Calculated properties

With r2SCAN on HSE06 geometries, we obtain for the H interstitial next to a Zn-site vacancy (H_i–V_Zn) in zincite (zinc oxide) (charge +1, spin 1, about Cs symmetry, nucleus: Zn with 4 O at 1.94 to 2.01 Å, 2.01 Å from the atom with the most spin, mean of 2 alike, the higher in isotropic coupling's size of 2 such) (remark: the isotropic part lacks core polarization) an isotropic ⁶⁷Zn hyperfine coupling a of -9.69 MHz and an axial ⁶⁷Zn hyperfine coupling b (A∥ = a + 2b) of -0.95 MHz. With HSE06, we obtain for a Zn-site vacancy next to a Sn substitutional on Ga (V_Zn–Sn_Ga) in monoclinic IGZO in P2/m (Ga and Zn ordered in rows, charge 0, spin 1/2, about C1 symmetry, nucleus: Zn with 4 O at 1.96 to 2.01 Å, 4.4 Å from the atom with the most spin) (remark: this charge is never the stable one; the isotropic part lacks core polarization) an isotropic ⁶⁷Zn hyperfine coupling a of -2.47 MHz and an axial ⁶⁷Zn hyperfine coupling b (A∥ = a + 2b) of 0.37 MHz.